Calculated properties

According to r2SCAN-D4//ωB97X-D3(BJ), the gas-phase dissociative ionization e⁻ + C2F4 → C2F3 + F⁺ + 2 e⁻ (parent molecule: tetrafluoroethylene) has a thermochemical reaction threshold ΔE(0 K) of 22.83 eV. According to CCSD(T)//ωB97X-D3(BJ), electron ionization of gaseous RhCl(PF3) with neutral loss of RhCl to leave PF3⁺ and 2 free electrons (remark: not checked against measurements; a ground state's spin is unsure) has a thermochemical reaction threshold ΔE(0 K) of 13.24 eV. At the r2SCAN-D4//ωB97X-D3(BJ) level, the formation of the GeH(AsH3)⁺/H⁻ ion pair in electron collisions with free GeH2(AsH3) molecules (remark: not checked against measurements) shows a thermochemical reaction threshold ΔE(0 K) of 9.10 eV. At the B2GP-PLYP-D3(BJ)//ωB97X-D3(BJ) level, the gas-phase dissociative electron attachment e⁻ + APTES → CH3CH2OSi(OCH2CH3)CH2CH2CH2NH2 + OEt⁻ (parent molecule: (3-aminopropyl)triethoxysilane) (remark: not checked against measurements) shows a thermochemical reaction threshold ΔE(0 K) of 3.56 eV. At the ωB97M-V//ωB97X-D3(BJ) level, the gas-phase dissociative ionization e⁻ + SiMeBr → SiBr + CH3⁺ + 2 e⁻ (remark: not checked against measurements) shows a thermochemical reaction threshold ΔE(0 K) of 12.90 eV. At the B2GP-PLYP-D3(BJ)//ωB97X-D3(BJ) level, the gas-phase dissociative ionization e⁻ + PHEt → PEt⁺ + H + 2 e⁻ (remark: not checked against measurements) shows a thermochemical reaction threshold ΔE(0 K) of 11.27 eV. According to ωB97M-V//ωB97X-D3(BJ), the gas-phase dissociative ionization e⁻ + GaH3(thf) → GaH2(thf) + H⁺ + 2 e⁻ (thf: tetrahydrofuran) (remark: not checked against measurements) has a thermochemical reaction threshold ΔE(0 K) of 16.98 eV. According to ωB97M-V//ωB97X-D3(BJ), the gas-phase dissociative electron attachment e⁻ + RuF(CO) → RuF⁻ + CO (remark: not checked against measurements) has a thermochemical reaction threshold ΔE(0 K) of 0.55 eV.